Simulation summary

* diamond cubic silicon in Fd-3m, Pt_Si-Se_Si complex, charge +1, spin 1/2, about C1 symmetry, nucleus: Si with 4 Si at 2.35 to 2.36 Å, 3.87 Å from the atom with the most spin: DD-PBE0 on HSE06 geometries (remark: sensitive to the k-mesh; rough, as it's sensitive to the k-mesh; the isotropic part lacks core polarization) Si-29 contact hyperfine constant -33.0 MHz, silicon-29 dipolar hyperfine coupling constant (A∥ − A_iso)/2 -4.76 MHz